DFT results

Task: estimate the PBEsol ΔSCF on r2SCAN+rVV10 geometries result for a surface Hf atom (bonded to 4 F and O, and to 2 N of the adsorbate; 0.3 Å above the adsorbate-free surface's top heavy atom) beside intact adsorbed Sn(NMe2)4 on fluorinated monoclinic HfO2(-111), with 18.3 F per nm² (coverage 0.76 per nm²) (remark: its lab check passed, but had no case like this; the surface is metastable, as it has a lower form; its calibration, in a metal, may not carry over; a bond of the surface opens; less sure, as electrons probably drifted into a level that the hole pulls down; less sure for a transition metal in a compound).
Answer: core-level Hf 4f7/2 binding energy (from the vacuum level of the adsorbate-free surface, calibrated to one measured line) 24.10 eV

Task: estimate the HISS result for a complex of Mg at the Si position and a Si vacancy in 4H-SiC [P6₃mc, hexagonal] (both on k sites of Si, spin moment 1 μB in charge state -1 and 2 μB in charge state -2, metastable in charge state -2) (remark: the same atoms are lower as another defect; may be a broken-symmetry spin state; the spin is unsure; the pair isn't bound at some charges; such values missed their lab check).
Answer: vertical emission energy if radiative (electron capture at charge -1) 1.08 eV, vertical photoionization energy (electron release from charge -2) 2.26 eV, vertical emission energy if radiative (hole capture at charge -2) 1.42 eV and vertical photoionization energy (hole release from charge -1) 2.60 eV

Q: What does r2SCAN+rVV10 give for a gain peak (mostly the Si-O stretch of O bonded to Hf and Si) in the infrared difference spectrum (after less before, reacting groups only, field normal to the surface, 20 cm-1 line width) of the step O-Hf(NEtMe)(OH)2* + H2O → O-Hf(OH)3* + HNEtMe (earlier: Hf(NEtMe)4 binds at O-H and loses NEtMe as HNEtMe, then H2O replaces the grafted group's NEtMe with OH, releasing HNEtMe (twice)) on α-cristobalite SiO2(101) with 4.9 single silanols per nm² (1.6 nm² cell) (remark: such values missed their lab check in r2SCAN+rVV10; the product may have lower forms)?
A: The harmonic wavenumber is 1045 cm-1.

Task: estimate the r²SCAN result for Ge self-diffusion in bulk diamond-cubic Ge (charge state of the defect: 0) (remark: not checked against measurements).
Answer: activation energy including any defect formation 3.21 eV

Q: What does optB86b-vdW on r2SCAN geometries give for yttrium impurity atoms dissolved in AlNi [Pm3̄m, cubic] (chemical-potential range limited by precipitation of the pure elements or by vacancies forming spontaneously, without other compounds as competing phases) (remark: the same calculation in r2SCAN missed its lab check; may not be converged with the cell's size; this route is in doubt)?
A: The equilibrium activation energy of diffusion by Ni vacancies, from its most stable site (Ni-rich) is 6.17 eV and the equilibrium activation energy of diffusion by Ni vacancies, from its most stable site (Al-rich) is 2.97 eV.

Q: What does r²SCAN give for rock salt ZnO with Mn on 25% of the cation sites (stress-free, one quasi-random Zn36Mn12O48 cell) (remark: the same calculation in r2SCAN+rVV10 missed its lab check; an electronic state is unsure; a structure has almost no gap, so the k-mesh may be too coarse)?
A: The energy relative to the wurtzite phase is 151.8 meV per formula unit.

Task: estimate the HSE06 on r2SCAN geometries result for an O atom (bonded to 3 In; 2.03 Å from the defect) at interstitial H (charge -1; as a hydroxyl; nearest metals In at 2.5 Å, In at 2.5 Å, In at 2.6 Å, In at 2.9 Å and In at 2.9 Å) in amorphous In-Zn oxide (In:Zn = 5:1) (remark: such values missed their lab check; a learned potential made the glass; the structure isn't a minimum in HSE06; it may ionize in a larger cell; metals trap two of the electrons, and in HSE06 such forms are almost never as stable as charge +1; includes a lasting rearrangement of the glass).
Answer: quadrupole coupling C_Q of ¹⁷O 5.53 MHz

Task: estimate the HSE06 on r2SCAN+rVV10 geometries result for antipolar orthorhombic (Pbca) Hf0.5Zr0.5O2 with Al on 9.38% of the cation sites and V on 9.38% of the cation sites (stress-free, one quasi-random Hf13Zr13Al3V3O64 cell) (remark: not checked against measurements).
Answer: energy relative to the polar Pca21 phase 52.6 meV per formula unit